Ta₇BiO₁₉ (P6₃22, hexagonal) was studied in r2SCAN, where its electronic permittivity equals 5.45, its ionic permittivity equals 49.6, its refractive index equals 2.34, its birefringence equals 0.046, its reflectance below the gap equals 0.160 and its electronic polarisability equals 48.3 Å³ per formula unit.
Within r2SCAN, anatase titanium dioxide (I4₁/amd, tetragonal) is found to have an isochoric specific heat at 298 K of 0.692 J/(g K).